Simulation summary

orthorhombic ordered Mg<sub>0.6</sub>Hg<sub>0.4</sub>Se (Imm2) by r2SCAN -> shear modulus 16 GPa, Young's modulus 43 GPa
orthorhombic Sc<sub>6</sub>CdTe<sub>2</sub> (Pnma) by PBEsol -> shear modulus 38 GPa, Young's modulus 97 GPa
monoclinic Ag<sub>2</sub>ZnMnO<sub>4</sub> (P2/m) by r2SCAN+U -> shear modulus 40 GPa, Young's modulus 111 GPa
Co4InO8 (F-43m) by r2SCAN+U -> shear modulus 57 GPa, Young's modulus 154 GPa
tetragonal CuAu<sub>2</sub>SbTe<sub>4</sub> (I-42m) by r2SCAN+rVV10 -> shear modulus 13 GPa, Young's modulus 35 GPa
tetragonal MnFe<sub>5</sub>Al<sub>6</sub> (P4/mmm) by r2SCAN -> shear modulus 73 GPa, Young's modulus 186 GPa
tetragonal Zr<sub>2</sub>Pd<sub>3</sub>Cu (P4mm) by r2SCAN -> shear modulus 60 GPa, Young's modulus 159 GPa
tetragonal Ag<sub>2</sub>BeGeTe<sub>4</sub> (I-4) by r2SCAN+rVV10 -> shear modulus 19 GPa, Young's modulus 51 GPa
orthorhombic La<sub>3</sub>Co<sub>2</sub>Sn<sub>7</sub> (Cmmm) by r2SCAN+rVV10 -> shear modulus 42 GPa, Young's modulus 106 GPa
Cu2MgSiSe4 (I-42m) by r2SCAN -> shear modulus 26 GPa, Young's modulus 70 GPa
orthorhombic CdSnSe (Cmme) by r2SCAN+rVV10 -> shear modulus 14 GPa, Young's modulus 38 GPa
Gd2Ni2Cl (P63/mmc) by r2SCAN+rVV10 -> shear modulus 19 GPa, Young's modulus 53 GPa
monoclinic Ba<sub>3</sub>Al<sub>2</sub>P<sub>4</sub> (C2/c) by r2SCAN -> shear modulus 22 GPa, Young's modulus 57 GPa
monoclinic TiTa<sub>2</sub>Nb<sub>2</sub> (C2/m) by r2SCAN -> shear modulus 38 GPa, Young's modulus 107 GPa
SnV4O12 (C2/c) by r2SCAN+rVV10 -> shear modulus 50 GPa, Young's modulus 123 GPa
Mn2ZnN (Cmcm) by r2SCAN -> shear modulus 76 GPa, Young's modulus 183 GPa